{"compound": "an O vacancy near the interface of amorphous SiO2 on amorphous InGaZnO4 (model 2)", "system": "3.4 Å into the amorphous InGaZnO4 from interface 2", "method": "TASK", "remark": "one site in one model; shallow levels aren't counted; includes a wider rearrangement of the stack; a lower structure may be missing", "preferred charge state for a Fermi level at the valence band top of amorphous InGaZnO4 [e]": 2, "stable charge state at the CBM of amorphous InGaZnO4 [e]": 0.00}